Computed values

fluorinated rutile SnO$_2$(110) surface with F coverage of 9.3 nm⁻², reaction Sn* + 4 F* + C2H6(g) → Sn vacancy + SnF3(C2H5)(g) + HF(g) at a top Sn atom (originally bonded to 5 O and 1 F), 1.29 nm² slab cell by ωB97M-V//r2SCAN+rVV10 (remark: r2SCAN+rVV10 missed its lab check on which materials etch; sensitive to the slab's thickness) -> overall energy of reaction per atom etched 6.20 eV
amorphous Al$_2$O$_3$ sandwiched between TaN(001) electrodes with 4.8 additional O atoms/nm², N atom (bonded to 6 Ta at 2.19 to 2.29 Å; 3.1 Å from the defect's centre; 2.3 Å into the electrode from the electrode's outer plane) at an N vacancy (in the electrode's outer plane) in a stack by LAK ΔSCF on r2SCAN geometries (remark: atoms' shifts narrowly missed their lab check; one small model of the interface; the stack has a lower, rebuilt form) -> N 1s CLS vs. the same atom with the defect absent -0.40 eV
a shorted capacitor of wurtzite Al0.67Sc0.33N (0001) between Ti-ended TiN(111) electrodes, 8 cation planes thick, ordered alloy with zigzag chains of the rarer cation, rock-salt TiN strained to fit the film, single domain, with 1/3 F added for each outermost cation at its top interface, polarized away from the top interface, at the interface that the polarization points away from by r2SCAN+rVV10 (remark: not checked against measurements; the electrode is strained by up to 5.6%; an interface reacted; the film reconstructed here) -> surface density of contacts between the film's Al and the electrode's Ti 21.7 per nm², closest Al(film)···Ti(electrode) contact 2.80 Å, interatomic distance averaged over Al(film)···Ti(electrode) contacts 2.98 Å, surface density of contacts between the film's Sc and the electrode's Ti 10.9 per nm², closest Sc(film)···Ti(electrode) contact 3.21 Å, interatomic distance averaged over Sc(film)···Ti(electrode) contacts 3.23 Å
amorphous InGaZnO_x (In/Ga/Zn molar ratio 2/1/3), metal atom (of those within 4 Å) whose 1s level changes most at interstitial H (charge +1) by r2SCAN ΔSCF (remark: not checked against measurements; a learned potential made the glass; without the cell's charged background, about 0.2 eV higher per unit of positive charge; most sites include a lasting rearrangement of the glass) -> Zn 2p ⟨ΔE$_b$⟩ over 13 Zn sites (zero at the mean Zn binding energy of the film without defects) 0.17 eV, Zn 2p CLS (min. of 13 Zn sites, site BE minus average Zn BE in the defect-free film) -0.05 eV, Zn 2p core-level shift (CLS) from the mean Zn 2p BE of the defect-free film, maximum across the 13 sites that are Zn 0.57 eV, site-averaged Zn 2p CLS in 4-fold oxygen coordination (9 sites, site BE minus mean Zn BE in the defect-free film) 0.21 eV, site-averaged Zn 2p CLS in 5-fold oxygen coordination (4 sites, site BE minus mean Zn BE in the defect-free film) 0.08 eV
interstitial oxygen close to the interface of SiO$_2$ with the (001) face of silicon (model 2), 1.5 Å into the Si from interface 1, bonded to 2 Si at charge 0, Fermi level at the VBM of Si, against O2 molecules by HISS (remark: one site in one model; not checked against measurements) -> formation energy (q = 0) -4.90 eV
chd adsorbed on Ru(0001) precovered with 2.5 acac per nm², 1.59 nm² cell, acac: acetylacetonate, chd: 1,3-cyclohexadiene by r2SCAN+rVV10//rev-vdW-DF2 (remark: the same calculation in rev-vdW-DF2 missed its lab check on clean surfaces; the clean surface's cell may differ in width) -> change in E$_{ads}$ with respect to the pristine surface (positive = less strongly bound) 1.33 eV
[Bi(C$_5$H$_7$O$_2$)(OH)(H$_2$O)$_2$]⁺ in aqueous solution, roughly square pyramidal, singlet, ligand bound by 2 carbonyl O; ligand, in any protonation state: acetylacetonate by ωB97M-V/SMD//B3LYP-D4 with no outer waters -> highest occupied molecular orbital (HOMO) energy -9.193 eV, LUMO level (possibly a diffuse orbital) 0.371 eV, continuum-model energy of solvation -298.7 kJ/mol, dipole moment μ about the centre of mass 4.22 D
hydroxyl-terminated wurtzite ZnO(0001) with bridging OH at a surface density of 5.6 nm⁻², surface O atom (bonded to Zn, and to Si of the adsorbate; accepting an H bond from O; 0.6 Å above the adsorbate-free surface's top heavy atom) beside reacted SiH2I2 (split into SiH2 (on O) and 2 × I (on Zn)), surface coverage 0.92 nm⁻² by HSE06 ΔSCF on r2SCAN+rVV10 geometries (remark: its lab check passed, but had no case like this; the slab has an unscreened polarization field; the slab's own field lowers the top's lines by roughly 0.2 eV against the substrate's; other products may be lower) -> O 1s core-level binding energy (CLBE, from the surface's pre-adsorption vacuum level, aligned to one measured peak) 533.61 eV, XPS chemical shift of O 1s from the substrate component 0.49 eV
reaction Si2Cl6* → 2 SiCl3* on Si-terminated C54-TiSi2(111) precovered with 5.1 I per nm², slab cell with a surface area of 1.36 nm² by harmonic transition-state theory on RPBE//rev-vdW-DF2 (remark: the surface itself rearranges; the barrier may be too low, as DFT didn't follow the whole path; may be too fast, as any rise to the separated fragments isn't counted; the reactant is unbound in this method, so this means little) -> log10(k$_1$/s⁻¹), forward step, T = 200 °C -23.4, log10(k$_1$/s⁻¹), forward step, T = 300 °C -17.0, log10(k$_1$/s⁻¹), forward step, T = 400 °C -12.5
(001)-(2×1) surface of Ge, clean away from the reaction site, reaction SiHCl2* → SiHCl* + Cl* (decomposition of an adsorbed fragment; the group's Cl moves to a surface Ge atom that is bonded to its site, and its Si atom bonds to a surface Ge atom that is bonded to its site) at neighbouring atoms of two dimers in one row (Ge-SiHCl2 and Ge-H), in-plane supercell area 2.56 nm² by rev-vdW-DF2//r2SCAN+rVV10 (remark: not checked against measurements; a state with two lone dangling bonds may have a lower, spin-polarized form; the reference surface relaxed to a lower form) -> ΔE$_{rxn}$ 0.53 eV
cubic yttrium sesquioxide, zirconium–hydrogen complex (Zr$_\text{Y}$–H$_\text{i}$), charge -1, spin 1/2, on the Y site with 6 O at a mean 2.28 Å, about C1 symmetry, nucleus: O with 1 Zr at 2.18 Å and 3 Y at 2.25 to 2.30 Å, 2.18 Å from the atom with the most spin by r2SCAN on HSE06 geometries -> nuclear quadrupole coupling constant of ¹⁷O -1.19 MHz, Voronoi atomic spin population ρ 0.060 electrons
hafnium(IV) silicate (space group #141), sodium dopant on a silicon site (Na$_\text{Si}$) by DD-RSH-CAM -> nearest-neighbour Na–O distance, charge state +3 2.14 Å, Na displacement from the ideal lattice site, charge state +3 1.67 Å, nearest-neighbour Na–O distance, charge state +2 2.03 Å, Na displacement from the ideal lattice site, charge state +2 1.70 Å, nearest-neighbour Na–O distance, charge state +1 1.99 Å, Na displacement from the ideal lattice site, charge state +1 1.51 Å
a-InGaZnO$_4$ terminated by OH at an areal density of 6.9 nm⁻², band of the rock of SiH2 bonded to two O (mixed with the skeletal bend at SiH2 bonded to two O; one mode per cell) at the reacting site after the step O-H* + O-SiH2(NEt2)* → (O)2SiH2* + HNEt2 (earlier: SiH2(NEt2)2 binds at O-H and loses NEt2 as HNEt2), 1.2 nm² per periodic cell by PBEsol (remark: such values missed their lab check in r2SCAN+rVV10; one small patch, and a learned potential made the glass; the product may have lower forms) -> wave number (harmonic) 659 cm⁻¹
elementary step Mo(C$_6$H$_6$)* + * → Mo* + C$_6$H$_6$* on Mo(321) by harmonic transition-state theory on optB88-vdW//rev-vdW-DF2 (remark: the same calculation in rev-vdW-DF2 missed its lab check on barriers) -> log10 of the reverse rate constant in s⁻¹ at 300 °C, per site at unit coverages 10.5
CH$_2$CNH(ads) on the mixed Ni–Si termination of NiSi(010) (unit cell edges b < a < c) by rev-vdW-DF2 (remark: this method missed its lab check) -> E$_{ad}$ (negative = bound) -2.85 eV, E$_{form}$ (ref. CH$_4$(g), NH$_3$(g), H$_2$(g)) 1.45 eV
amorphous In-Ga-Zn oxide (In:Ga:Zn = 5:1:3), O atom (bonded to 2 In and 1 Zn; to 2 In and 2 Zn without the defect; 2.90 Å from the defect) at an O vacancy holding one H (charge +1; as H on metal; the missing O was bonded to 1 In, 1 Ga and 1 Zn; nearest metals Ga at 1.7 Å, Zn at 1.8 Å, In at 2.3 Å, Zn at 3.4 Å and In at 3.5 Å) by HSE06 on r2SCAN geometries (remark: such values missed their lab check; a learned potential made the glass) -> electric quadrupole coupling constant C_Q of the O-17 nucleus 5.23 MHz
the reaction Ti(N(CH3)2)2(NH3)(Cp)* → Ti(N(CH3)2)(NH3)(Cp)* + N(CH3)2* on N/Ti-terminated TiN(100) by harmonic transition-state theory on optB88-vdW//rev-vdW-DF2 (remark: the same calculation in rev-vdW-DF2 missed its lab check on barriers; the barrier may be too low, as DFT didn't follow the whole path) -> log10(k$_1$/s⁻¹), forward step, T = 200 °C 6.1, log10(k$_1$/s⁻¹), forward step, T = 300 °C 7.1, log10(k$_1$/s⁻¹), forward step, T = 400 °C 7.9, log10 of the reverse rate constant in s⁻¹ at 300 °C, per site at unit coverages 4.5
reaction IrCp(CO)2* → Ir(cyclo[CCHCHCHCH])(CO)2* + H* on Ir(211) precovered with 7.7 CO per nm², slab cell with a surface area of 1.82 nm² by harmonic transition-state theory on RPBE//rev-vdW-DF2 (remark: an adsorbate's ring lies on the surface, and has nearly left its metal; an adsorbed state may be short-lived; may be too fast, as any rise to the separated fragments isn't counted; the reactant is unbound in this method, so this means little) -> log10(k$_1$/s⁻¹), forward step, T = 200 °C 5.2, log10(k$_1$/s⁻¹), forward step, T = 300 °C 6.6, log10(k$_1$/s⁻¹), forward step, T = 400 °C 7.6
P2O5-SiO2 glass with an atomic ratio Si:P of 8:1 (model composition Si$_{32}$P$_4$O$_{74}$), reaction P-O + H2S → P-SH + H-O of one molecule with one P-O bond, at one 1.58 Å bond between the attacked P (bonded to 4 O) and the leaving O (bonded to 1 P and 1 Si, bond angle 143°), selected for its low transition state by r2SCAN on r2SCAN+rVV10 geometries (remark: the same calculation in r2SCAN+rVV10 missed its lab check on reaction energies; the glass is a bond-switching model) -> reaction energy relative to the gas-phase molecule and the pristine glass (negative = exothermic) 0.23 eV
3C-carborundum, sodium dopant on a carbon site (Na$_\text{C}$), q = +2, S = 1/2, Na relaxed off-site, no electron-phonon scattering by PBEsol (partly with r2SCAN force constants) + T-matrix and Boltzmann transport (remark: the same calculation in r2SCAN missed its lab check on dopants that give free carriers; the defect's scattering is probably a little low; leaves out scattering by the defect's spin or reorientation; from a small supercell, whose images affect the defect strongly; rough, as an atom is too loosely held to be harmonic) -> κ$_{lat}$(300 K) at a defect concentration of 1×10¹⁷ cm⁻³ 480 W m-1 K-1, lattice thermal conductivity (LTC) with 1 × 10^18 defects/cm^3 at T = 300 K 459 W m-1 K-1, phonon thermal conductivity at 300 K and a defect density of 1 × 10¹⁹ cm⁻³ 350 W m-1 K-1, lattice heat conductivity for 1 × 10²⁰ defects per cubic centimetre at 300 K 164 W m-1 K-1
a single Au adatom on Ag(111) under 1.5% of biaxial compression by r2SCAN+rVV10 (remark: this method missed its lab check on metal adatoms) -> adatom adsorption energy E$_{ads}$ (gas-phase atom as zero, negative if bound) -3.006 eV
rutile TiO2 (space group P42/mnm), Tc on Ti's site, charge -2, spin 3/2, about Cs symmetry, nucleus: O with 3 Ti at 1.87 to 2.03 Å, 4.58 Å from the atom with the most spin by HSE06 (remark: this charge is never the stable one) -> ¹⁷O principal hyperfine coupling constant (smallest in magnitude) 0.10 MHz, ¹⁷O HFC principal value A$_{ii}$ (second largest in magnitude) 2.78 MHz, largest-magnitude principal value of the ¹⁷O hyperfine tensor 3.41 MHz, core contribution to the ¹⁷O Fermi contact term -0.41 MHz
hafnium metal (space group #194), interstitial nitrogen atom at an I₂-type stacking fault on (0001) by PBEsol on r2SCAN geometries (remark: not checked against measurements) -> segregation energy at the lowest-energy site in the fault (negative = bound) -0.036 eV
P42/nmc-phase HfO$_2$ whose cation sites are 18.8% Tb and whose O sites are 4.69% vacant, the vacancies compensating the dopant, σ = 0, single SQS configuration, Hf$_{26}$Tb$_6$O$_{61}$ by HSE06 on r2SCAN+rVV10 geometries (remark: the same calculation in r2SCAN+rVV10 missed its lab check; the polar phase is strongly distorted; the tetragonal cell is distorted, and is tetragonal only on average; nearer to cubic than to tetragonal) -> energy relative to the polar o-phase (Pca2_1) -27.5 meV per formula unit